{"formula": "bare a-InGaZnO₄", "case": "surface Zn atom (bonded to 3 O, and to N of the adsorbate; 1.6 Å below the adsorbate-free surface's top heavy atom) beside reacted SiH3(NMe2) (split into C2H8NSi (on O and Zn) and H (on Ga)), at a coverage of 0.86/nm²", "xc": "PBEsol ΔSCF on r2SCAN+rVV10 geometries", "remark": "its lab check passed, but had no case like this; one small patch, and a learned potential made the glass; other products may be lower", "zinc 2p3/2 core-electron binding energy shift (ΔCEBE) from the same level in the substrate [eV]": 0.15}
{"formula": "hydroxylated wz-ZnO(0001) (5.6 μ-OH nm⁻²)", "case": "surface Zn atom (bonded to 5 O; 1.1 Å below the surface's top heavy atom; one of 6 alike)", "xc": "r2SCAN ΔSCF on r2SCAN+rVV10 geometries", "remark": "the slab has an unscreened polarization field; the slab's own field lowers the top's lines by roughly 0.2 eV against the substrate's", "zinc 2p3/2 core-electron binding energy shift (ΔCEBE) from the same level in the substrate [eV]": 0.46, "initial-state contribution to the Zn 2p3/2 core-level shift relative to the substrate peak [eV]": 0.10}
{"formula": "α-cristobalite SiO₂(101) surface with 4.9 single silanol groups per nm²", "case": "Zn atom (in C2H7HfO3Zn; bonded to 2 O and C) of the adsorbed product of the step Hf-O-H* + ZnEt2 → Hf-O-ZnEt* + C2H6 (earlier: HfCl4 binds at O-H and loses Cl as HCl, then H2O replaces the grafted group's Cl with OH, releasing HCl (three times)), at a coverage of 0.61/nm²", "xc": "HSE06 ΔSCF on r2SCAN+rVV10 geometries", "remark": "not checked against measurements; the product may have lower forms", "core-level Zn 2p3/2 binding-energy shift (relative to Zn bonded to 2 C in gaseous ZnEt2) [eV]": -0.23}
{"formula": "bare β-Si3N4(0001)", "case": "Zn atom (in C2H5Zn; bonded to C, and to 3 N and Si of the surface) of reacted ZnEt2 (split into C2H5Zn (on N and Si) and C2H5 (on Si)), coverage 0.67 per nm²", "xc": "PBEsol ΔSCF on r2SCAN+rVV10 geometries", "remark": "not checked against measurements; the surface is metastable, as it has a lower form; other products may be lower; less sure, as electrons probably drifted into a level that the hole pulls down", "core-level Zn 2p3/2 binding-energy shift (relative to Zn bonded to 2 C in gaseous ZnEt2) [eV]": -0.01}
{"formula": "bare CoSi2(111), ending in a Si-Co-Si trilayer", "case": "Zn atom (in C2H5Zn; bonded to C, and to 3 Si and 2 Co of the surface) of reacted ZnEt2 (split into C2H5Zn (on Co and Si) and C2H5 (on Si)), coverage 0.91 per nm²", "xc": "PBEsol ΔSCF on r2SCAN+rVV10 geometries", "remark": "not checked against measurements; other products may be lower", "core-level Zn 2p3/2 binding-energy shift (relative to Zn bonded to 2 C in gaseous ZnEt2, after adding the adsorbate-free surface's work function) [eV]": -2.25}